r2SCAN ΔSCF on r2SCAN+rVV10 geometries predicts that an O atom (in CH2O; bonded to C, and to 2 Pt of the surface) of the adsorbed product of the step OMe* → H2C=O* + H* (earlier: OMe is adsorbed alone) on bare Pt(111) (coverage 0.94 per nm²) (remark: the program warned about the relaxation's electronic state; the product may have lower forms) has a core-level O 1s binding energy (from the Fermi level, calibrated to one measured line) of 530.24 eV.
PBEsol ΔSCF on r2SCAN+rVV10 geometries gives an O atom (in C7H12NOZr; bonded to H and Zr, and to Hf of the surface) of the adsorbed product of the step O-Zr(C5H5)(NMe2)2* + H2O → O-Zr(C5H5)(NMe2)(OH)* + HNMe2 (earlier: ZrCp(NMe2)3 binds at O-H and loses NMe2 as HNMe2) on surface-hydroxylated m-HfO<sub>2</sub>(-111) (2.3 OH_t and 2.3 OH_br per nm²) (coverage = 0.76/nm2) (remark: its lab check passed, but had no case like this; the product may have lower forms) a core-level O 1s binding energy (from the vacuum level of the adsorbate-free surface, calibrated to one measured line) of 537.18 eV and a core-level O 1s binding-energy shift (relative to the substrate's own line) of 1.83 eV.
PBEsol ΔSCF on r2SCAN+rVV10 geometries gives a surface O atom (bonded to 3 W, and to Si of the adsorbate; 0.2 Å above the adsorbate-free surface's top heavy atom) beside reacted SiMe3Cl (split into C3H9Si (on O) and Cl (on W)) on W(110), with half a layer of O in threefold hollows (2×1) (coverage 0.88 per nm²) (remark: its lab check passed, but had no case like this; other products may be lower) a core-level O 1s binding energy (from the Fermi level, calibrated to one measured line) of 531.86 eV.
PBEsol ΔSCF on r2SCAN+rVV10 geometries predicts that a surface O atom (bonded to 2 Si, and to Hf of the adsorbate; 1.4 Å below the adsorbate-free surface's top heavy atom) beside intact adsorbed HfCl4 on α-cristobalite SiO<sub>2</sub>(101) surface with 4.9 NH<sub>2</sub> groups per nm² (coverage = 0.61/nm2) (remark: its lab check passed, but had no case like this; one of several forms of this termination; the surface is metastable, as it has a lower form) has a core-level O 1s binding energy (from the vacuum level of the adsorbate-free surface, calibrated to one measured line) of 537.05 eV and a core-level O 1s binding-energy shift (relative to the substrate's own line) of 0.70 eV.
r2SCAN ΔSCF gives an O atom (bonded to 1 C at 1.30 Å, 1 Ti at 2.08 Å and 1 Zr at 2.18 Å; bonded to the added C; 1.7 Å into the monoclinic ZrO2(010) from the electrode's outer plane) at interstitial C (1.3 Å outside the electrode's outer plane) in a stack of (010)-oriented monoclinic ZrO<sub>2</sub> between two (001)-oriented TiN electrodes with O added at an areal density of 5.5 nm⁻² (remark: atoms' shifts narrowly missed their lab check; one small model of the interface; the oxide's binding energies are probably too high) a core-level O 1s binding energy (from the Fermi level, calibrated to one measured line) of 532.59 eV.
r2SCAN ΔSCF on r2SCAN+rVV10 geometries gives an O atom (bonded to C and Hf, and to Al of the surface) of intact adsorbed Hf(OEt)4 on amorphous Al<sub>2</sub>O<sub>3</sub> with 7.2 OH groups/nm² (coverage = 0.45/nm2) (remark: its lab check passed, but had no case like this; one small patch, and a learned potential made the glass; the surface is metastable, as it has a lower form; a bond of the surface opens) a core-level O 1s binding energy (from the vacuum level of the adsorbate-free surface, calibrated to one measured line) of 536.18 eV, a core-level O 1s binding-energy shift (relative to the substrate's own line) of 0.15 eV, an initial-state part of the O 1s shift (relative to the substrate's own line) of 0.00 eV and a final-state (screening) part of the O 1s shift (relative to the substrate's own line) of 0.15 eV.
r2SCAN ΔSCF on r2SCAN+rVV10 geometries gives an O atom (bonded to C; O-C 1.16 Å; one of 3 alike) of intact adsorbed Ni(CO)4 on bare Cu(111) (coverage 1.14 per nm²) (remark: its lab check passed, but had no case like this) a core-level O 1s binding energy (from the Fermi level, calibrated to one measured line) of 531.86 eV.
r2SCAN ΔSCF on r2SCAN+rVV10 geometries gives an O atom (in C7H12NOZr; bonded to H and Zr) of the adsorbed product of the step O-Zr(C5H5)(NMe2)2* + H2O → O-Zr(C5H5)(NMe2)(OH)* + HNMe2 (earlier: ZrCp(NMe2)3 binds at O-H and loses NMe2 as HNMe2) on amorphous InGaZnO<sub>4</sub> with 6.9 OH groups/nm² (coverage = 0.86/nm2) (remark: its lab check passed, but had no case like this; one small patch, and a learned potential made the glass; the surface is metastable, as it has a lower form; the product may have lower forms) a core-level O 1s binding energy (from the vacuum level of the adsorbate-free surface, calibrated to one measured line) of 535.70 eV, a core-level O 1s binding-energy shift (relative to the substrate's own line) of 1.15 eV, an initial-state part of the O 1s shift (relative to the substrate's own line) of -0.17 eV and a final-state (screening) part of the O 1s shift (relative to the substrate's own line) of 1.32 eV.
PBEsol ΔSCF on r2SCAN+rVV10 geometries predicts that an O atom (bonded to O, and to As of the surface) of intact adsorbed O3 on GaAs(110) (clean surface) (coverage = 0.74/nm2) (remark: its lab check passed, but had no case like this; at best metastable, as a reacted form is lower; a bond of the surface opens; less sure, as electrons probably drifted into a level that the hole pulls down) has a core-level O 1s binding energy (from the vacuum level of the adsorbate-free surface, calibrated to one measured line) of 537.09 eV.
PBEsol ΔSCF on r2SCAN+rVV10 geometries gives a surface O atom (bonded to H and Ga, and to In of the adsorbate; donating an H bond to O; level with the adsorbate-free surface's top heavy atom; one of 2 alike) beside the adsorbed product of the step O-H* + InMe3 → O-InMe2* + CH4 on GaN(0001) with 75% OH and 25% H<sub>2</sub>O on the top-layer Ga sites (coverage = 0.95/nm2) (remark: its lab check passed, but had no case like this; the slab has an unscreened polarization field; the surface is metastable, as it has a lower form; the slab's own field lowers the top's lines by roughly 0.2 eV against the substrate's; the product may have lower forms) a core-level O 1s binding energy (from the vacuum level of the adsorbate-free surface, calibrated to one measured line) of 536.47 eV.
HSE06 ΔSCF on r2SCAN+rVV10 geometries gives a surface O atom (bonded to 2 Ga, and to Si of the adsorbate; 0.2 Å below the adsorbate-free surface's top heavy atom; one of 2 alike) beside reacted SiH3(NiPr2) (split into C6H16NSi (on Ga and O) and H (on Ga)) on clean β-Ga<sub>2</sub>O<sub>3</sub>(010) surface (coverage = 0.73/nm2) (remark: its lab check passed, but had no case like this; the surface is metastable, as it has a lower form; other products may be lower) a core-level O 1s binding energy (from the vacuum level of the adsorbate-free surface, calibrated to one measured line) of 537.44 eV and a core-level O 1s binding-energy shift (relative to the substrate's own line) of 1.15 eV.
PBEsol ΔSCF on r2SCAN+rVV10 geometries predicts that a surface O atom (bonded to Mg, and to C of the adsorbate; 2.0 Å above the adsorbate-free surface's top heavy atom) beside intact adsorbed Mo(CO)6 on MgO(100) (clean surface) (coverage = 0.71/nm2) (remark: its lab check passed, but had no case like this; a bond of the surface opens) has a core-level O 1s binding energy (from the vacuum level of the adsorbate-free surface, calibrated to one measured line) of 535.92 eV and a core-level O 1s binding-energy shift (relative to the substrate's own line) of 1.88 eV.
PBEsol ΔSCF on r2SCAN+rVV10 geometries gives a surface O atom (bonded to H and Al, and to Mo of the adsorbate; donating an H bond to O; level with the adsorbate-free surface's top heavy atom; one of 2 alike) beside intact adsorbed MoO2Cl2 on AlN (10-10) face with all top aluminum sites singly occupied by OH and all top nitrogen sites singly occupied by hydrogen (coverage = 1.08/nm2) (remark: its lab check passed, but had no case like this; the surface is metastable, as it has a lower form) a core-level O 1s binding energy (from the vacuum level of the adsorbate-free surface, calibrated to one measured line) of 536.75 eV.
r2SCAN ΔSCF on r2SCAN+rVV10 geometries gives a surface O atom (bonded to H and Ti, and to Hf of the adsorbate; 0.3 Å above the adsorbate-free surface's top heavy atom) beside intact adsorbed HfF4 on hydroxylated anatase TiO2(001), with 4.7 terminal OH per nm² (coverage 0.78 per nm²) (remark: its lab check passed, but had no case like this; the real surface's full reconstruction is left out) a core-level O 1s binding energy (from the vacuum level of the adsorbate-free surface, calibrated to one measured line) of 537.34 eV, a core-level O 1s binding-energy shift (relative to the substrate's own line) of 1.69 eV, an initial-state part of the O 1s shift (relative to the substrate's own line) of 0.18 eV and a final-state (screening) part of the O 1s shift (relative to the substrate's own line) of 1.51 eV.
PBEsol ΔSCF on r2SCAN+rVV10 geometries gives a surface O atom (bonded to H and Ta, and to Al of the adsorbate; 2.2 Å below the adsorbate-free surface's top heavy atom) beside the adsorbed product of the step O-H* + AlEt3 → O-AlEt2* + C2H6 on amorphous Ta<sub>2</sub>O<sub>5</sub> with 4.7 OH groups/nm² (coverage = 0.79/nm2) (remark: its lab check passed, but had no case like this; one small patch, and a learned potential made the glass; the surface is metastable, as it has a lower form; the product may have lower forms) a core-level O 1s binding energy (from the vacuum level of the adsorbate-free surface, calibrated to one measured line) of 536.51 eV and a core-level O 1s binding-energy shift (relative to the substrate's own line) of 1.17 eV.
PBEsol ΔSCF on r2SCAN+rVV10 geometries gives a surface O atom (bonded to 4 La; 0.7 Å below the adsorbate-free surface's top heavy atom) beside intact adsorbed aniline on bare hexagonal La2O3(0001) (coverage 0.83 per nm²) (remark: its lab check passed, but had no case like this; a little less sure, as it converged slowly) a core-level O 1s binding energy (from the vacuum level of the adsorbate-free surface, calibrated to one measured line) of 533.25 eV.